Computed values

Q: What does TM give for MgPt$_2$Sc$_2$(100) (No. 127) (7.5 Å film) (remark: doubtful)?
A: The density of states within about 0.2 eV of the Fermi level is 0.830 states/eV per atom.

Q: What does r²SCAN+D3(BJ)-ATM give for CaCuO$_2$(110) (No. 65) (8.1 Å film)?
A: The density of states within about 0.2 eV of the Fermi level is 0.879 states/eV per atom.